We ran r2SCAN+rVV10 on CdTe(110) covered by Lu₂Si₂O₇(010) and found that its work of separation W_sep is 0.69 J m⁻², its minimum atom–atom distance between film and substrate is 2.29 angstrom and its dipole potential step across the interface is -1.86 eV.
We ran r2SCAN+rVV10 on Al3Sc(111) on Ta-ended TaN(0001) (ε-TaN structure) (remark: this method failed its lab check) and found that its work of separation W_sep is 4.51 J m⁻², its work of adhesion Wad (at most 2γ_metal) is 3.00 J m⁻² and its contact angle is 0 deg.
When ferroelectric orthorhombic ZrO₂(100) covered by HfN(100) is calculated with r2SCAN+rVV10 (remark: this method failed a lab check: work of separation), the work of separation W_sep is 2.23 J m⁻².
When Hf(0001) covered by Ga(111) is calculated with r2SCAN+rVV10, the work of separation W_sep is 3.21 J m⁻², the minimum atom–atom distance between film and substrate is 2.71 angstrom and the ΔΦ (Ga relative to Hf) is -0.30 eV.
When Sr₂Ta₂O₇(010) covered by NbIr(100) is calculated with r2SCAN+rVV10 (remark: this method failed a lab check: work of separation), the work of separation W_sep is 2.34 J m⁻².
We ran r2SCAN+rVV10 on Ag₂ZnSiS₄(010) covered by PtGe₂(010) (remark: this method failed a lab check: work of separation) and found that its work of separation W_sep is 0.87 J m⁻².
When P-3m1 PtSe2(0001) on I41md NbAs(101) is calculated with r2SCAN+rVV10, the work of separation W_sep is 1.26 J m⁻², the minimum atom–atom distance between film and substrate is 2.54 angstrom and the ΔΦ (PtSe₂ relative to NbAs) is 0.48 eV.
When ZnAl₂Te₄(100) covered by FeB(110) is calculated with r2SCAN+rVV10 (remark: this method failed a lab check: work of separation), the work of separation W_sep is 1.14 J m⁻².
When Ni(111) on TiO2-ended SrTiO3(001) (cubic perovskite structure) is calculated with r2SCAN+rVV10 (remark: this method failed a lab check: a work of adhesion's change between two substrates), the work of separation W_sep is 1.54 J m⁻², the work of adhesion Wad (at most 2γ_metal) is 1.54 J m⁻² and the contact angle is 112 deg.
When AlInP₂(112) [zincblende (110)] covered by PtO₂(100) is calculated with r2SCAN+rVV10, the work of separation W_sep is 3.01 J m⁻², the minimum atom–atom distance between film and substrate is 1.62 angstrom and the dipole potential step across the interface is 1.81 eV.
We ran r2SCAN+rVV10 on R-3c Zr3O(10-11) on Pnma PtSi(011) and found that its work of separation W_sep is 3.53 J m⁻², its minimum atom–atom distance between film and substrate is 2.61 angstrom and its ΔΦ (Zr₃O relative to PtSi) is -1.77 eV.
When Pm-3m FeRh(110) on P63/mmc Nb2GaC(0001) is calculated with r2SCAN+rVV10, the work of separation W_sep is 4.94 J m⁻², the minimum atom–atom distance between film and substrate is 2.58 angstrom and the ΔΦ (FeRh relative to Nb₂GaC) is 0.12 eV.
When the Al(111)/B-terminated ScB₂(112̄1) interface is calculated with r2SCAN+rVV10, the work of separation W_sep is 2.87 J m⁻², the work of adhesion Wad (at most 2γ_metal) is 2.06 J m⁻², the contact angle is 0 deg and the interface distance d_int is 1.54 angstrom.
When cubic GaN(110) covered by ZnSnO₃(112̄0) is calculated with r2SCAN+rVV10, the work of separation W_sep is 3.37 J m⁻², the minimum atom–atom distance between film and substrate is 1.83 angstrom and the dipole potential step across the interface is 0.61 eV.
We ran r2SCAN+rVV10 on P-3m1 PtSe2(0001) on Fm-3m SnTe(100) (remark: this method failed a lab check: work of separation) and found that its work of separation W_sep is 0.43 J m⁻².
We ran r2SCAN+rVV10 on Ba₂ZrS₄(001) covered by LaN(100) and found that its work of separation W_sep is 0.66 J m⁻², its minimum atom–atom distance between film and substrate is 2.94 angstrom and its dipole potential step across the interface is -0.30 eV.
We ran r2SCAN+rVV10 on KNdS₂(0001) covered by Pd(111) (remark: this method failed a lab check: work of separation) and found that its work of separation W_sep is 0.42 J m⁻².
When PbSe(100) covered by ZnAl₂Te₄(100) is calculated with r2SCAN+rVV10, the work of separation W_sep is 0.23 J m⁻², the minimum atom–atom distance between film and substrate is 3.62 angstrom and the dipole potential step across the interface is -0.17 eV.
When TiGa₃(101) covered by Pt₂Si(101) is calculated with r2SCAN+rVV10, the work of separation W_sep is 2.96 J m⁻², the minimum atom–atom distance between film and substrate is 2.43 angstrom and the ΔΦ (Pt₂Si relative to TiGa₃) is 0.63 eV.
When tetragonal BaTiO₃(100) covered by cubic TaN(100) is calculated with r2SCAN+rVV10 (remark: this method failed a lab check: work of separation), the work of separation W_sep is 2.16 J m⁻².
When InBr(110) covered by AgAlTe₂(101) is calculated with r2SCAN+rVV10, the work of separation W_sep is 0.52 J m⁻², the minimum atom–atom distance between film and substrate is 2.38 angstrom and the dipole potential step across the interface is 0.30 eV.
We ran r2SCAN+rVV10 on the Cu(111)/ZnF₂(110) interface (remark: this method failed a lab check: a work of adhesion's change between two substrates) and found that its work of separation W_sep is 0.70 J m⁻², its work of adhesion Wad (at most 2γ_metal) is 0.70 J m⁻² and its contact angle is 128 deg.
We ran r2SCAN+rVV10 on the In(101)/Pd₂Si(112̄1) interface (remark: this method failed its lab check) and found that its work of separation W_sep is 1.94 J m⁻², its work of adhesion Wad (at most 2γ_metal) is 1.03 J m⁻² and its contact angle is 0 deg.
We ran r2SCAN+rVV10 on K₃As(101̄0) covered by InGa₃N₄(010) [wurtzite (11-20)] and found that its work of separation W_sep is 1.00 J m⁻², its minimum atom–atom distance between film and substrate is 2.64 angstrom and its dipole potential step across the interface is 1.88 eV.